Computed values

Crystal, Space group, Functional, Volume per atom [Å³/atom]
CuScF2Br2, No. 99, PBE+D3(BJ), 18.5